GdPaZr₆O₁₆ (P1, triclinic) by r2SCAN => B0 156 GPa
Hf₃SnO₈ (P1̄, triclinic) by HSE06 => calculated band-gap energy 4.99 eV
calcium-ferrite-type CaGa₂O₄ (Pnma, orthorhombic) by r2SCAN => E_form -2.44 eV atom⁻¹
K₂CeO₃ (C2/m, monoclinic), neutral vacancy on the Ce sublattice by r2SCAN => ΔM_tot per vacancy 0.00 μ_B
SrPb2NdGaTi3O12 (P1) by HSE06 (remark: 4f levels left out) => calculated minimum direct band gap 3.11 eV, calculated band-gap energy (incl. SOC) 3.09 eV
Sr5Si2BrF (I4/mcm) by r2SCAN => V/N 31.9 Å³ per atom
Se5S (C2) by HSE06 => calculated minimum direct band gap 2.33 eV, calculated band-gap energy (incl. SOC) 2.08 eV
Al₈Cr₃Te₁₆ (P3̄m1, trigonal) by r2SCAN+rVV10 (remark: the magnetic order is undecided) => magnetic moment per atom 0.37 μB per atom
Sr₂CaF₆ (I4/mmm, tetragonal) by r2SCAN+rVV10 => V/N 15.1 Å³ per atom
PmAlO3 (Pnma) by HSE06 (remark: 4f levels left out) => calculated minimum direct band gap 5.84 eV
CaY4GaS4 (I4/m) by r2SCAN => E_form -1.95 eV atom⁻¹
(001)-oriented Ti₂W₃N₅ surface (Cm, monoclinic) by r2SCAN => surface energy per unit area 2.31 J/m²